| Compound | Symmetry | Case | Theory | Remark | Result |
|---|---|---|---|---|---|
| orthorhombic SiSe2 | Ibam | Mg substituting for Si, 1 in 12 | PBEsol | doubtful | net spin moment of the cell 0.217 μB; largest spin moment on one atom 0.050 μB |
| Y6IrO12 | R-3 | Hf replacing Y, 1 out of 12 | vdW-DF2 | doubtful: the run may have ended in a false, metastable or unconverged electronic or spin state | net spin moment of the cell 2.876 μB; largest spin moment on one atom 1.438 μB |
| Al6P4AsSb | Pm | neutral As vacancy defect, calculated in a cell of 48 atoms | r2SCAN | - | net spin moment of the cell 1 μB; largest spin moment on one atom 0.194 μB |
| SrSe2 | C2/c | P replacing Se, 1 out of 16 | r2SCAN | - | net spin moment of the cell 1 μB; largest spin moment on one atom 0.310 μB |
| orthorhombic CsMnO4 | - | Fe replacing Mn, 1 out of 4 | vdW-DF2 | - | net spin moment of the cell 1 μB; largest spin moment on one atom 0.581 μB |
| K3H2GeNO3 | P-1 | Bi replacing Ge, 1 out of 4 | r2SCAN+rVV10 | - | net spin moment of the cell 1 μB; largest spin moment on one atom 0.245 μB |
| Na4BrI3 | Pm-3m | neutral Br vacancy, 32-atom cell | vdW-DF | - | net spin moment of the cell 0.926 μB; largest spin moment on one atom 0.116 μB |
| trigonal Se | P3121 | substitutional Mo, 1.85% Mo-doped | PBEsol+SOC | - | net spin moment of the cell 1.993 μB; largest spin moment on one atom 1.235 μB; largest orbital moment on one atom, in size 0.003 μB |